{"compound": "BeCuAgCl4", "space_group": "I-4", "method": "GFN1-xTB (tight binding)", "remark": "doubtful", "reciprocal of the direction-averaged inverse hole effective mass [m_e]": 6.737}